Simulation summary

Within HSE06 with spin–orbit coupling, holes in WO2F2 (Cmcm) is found to have a Seebeck coefficient S at T = 900 K and doping concentration 1e+18 cm⁻³ of 751 μV/K, a Seebeck coefficient S at T = 900 K and doping concentration 1e+19 cm⁻³ of 552 μV/K, a Seebeck coefficient S at T = 900 K and doping concentration 1e+20 cm⁻³ of 354 μV/K and a Seebeck coefficient S at T = 900 K and doping concentration 1e+21 cm⁻³ of 158 μV/K.
Holes in WMoS4 (No. 164) was studied in r2SCAN with spin–orbit coupling (remark: The undoped crystal's own electrons and holes change the coefficient by 10 μV/K or more up to 10¹⁸ per cm³ at 900 K, and the second set's often at heavier doping and lower temperature too. Those values hang on the gap, and on giving electrons and holes the same relaxation time. r2SCAN usually makes a gap too narrow. HSE06 gives these bands a gap of 1.33 eV), where its Seebeck coefficient S at T = 900 K and doping concentration 1e+18 cm⁻³ equals 409 μV/K, its Seebeck coefficient S at T = 900 K and doping concentration 1e+19 cm⁻³ equals 392 μV/K, its Seebeck coefficient S at T = 900 K and doping concentration 1e+20 cm⁻³ equals 208 μV/K and its Seebeck coefficient S at T = 900 K and doping concentration 1e+21 cm⁻³ equals 84 μV/K.
Within r2SCAN with spin–orbit coupling, holes in CaCdSn (No. 189) (remark: The undoped crystal's own electrons and holes change the coefficient by 10 μV/K or more up to 10²⁰ per cm³ at 300 K, up to 10²⁰ at 600 K and up to 10²⁰ at 900 K, and the second set's often at heavier doping and lower temperature too. Those values, of which some even have their sign reversed, hang on the overlap, and on giving electrons and holes the same relaxation time. r2SCAN can close a real gap. HSE06 gives these bands no gap) is found to have a Seebeck coefficient S at T = 900 K and doping concentration 1e+18 cm⁻³ of -76 μV/K, a Seebeck coefficient S at T = 900 K and doping concentration 1e+19 cm⁻³ of -75 μV/K, a Seebeck coefficient S at T = 900 K and doping concentration 1e+20 cm⁻³ of -62 μV/K and a Seebeck coefficient S at T = 900 K and doping concentration 1e+21 cm⁻³ of 56 μV/K.
Electron transport in YbIn2Se4 (No. 66) was studied in r2SCAN with spin–orbit coupling (remark: The undoped crystal's own electrons and holes change the coefficient by 10 μV/K or more up to 10²⁰ per cm³ at 300 K, up to 10²¹ at 600 K and up to 10²¹ at 900 K, and the second set's often at heavier doping and lower temperature too. Those values hang on the overlap, and on giving electrons and holes the same relaxation time. r2SCAN can close a real gap. HSE06 gives these bands a gap of 0.88 eV), where its Seebeck coefficient S at T = 900 K and doping concentration 1e+18 cm⁻³ equals -75 μV/K, its Seebeck coefficient S at T = 900 K and doping concentration 1e+19 cm⁻³ equals -75 μV/K, its Seebeck coefficient S at T = 900 K and doping concentration 1e+20 cm⁻³ equals -74 μV/K and its Seebeck coefficient S at T = 900 K and doping concentration 1e+21 cm⁻³ equals -65 μV/K.